DFT results

Q: What does HSE06 give for an O vacancy with added 2 F near the interface of amorphous Al2O3 on amorphous SiO2 (1.2 Å into the amorphous Al2O3 from interface 1) (remark: one site in one model; a nearby site is lower; a lower state of another sort isn't counted; includes a wider rearrangement of the stack; a lower structure may be missing; not checked against measurements)?
A: The E_bind (>0 if bound) with respect to 2 separate F_i at 5.1 Å inside a-Al2O3, EF at the a-Al2O3 valence-band maximum is 3.06 eV.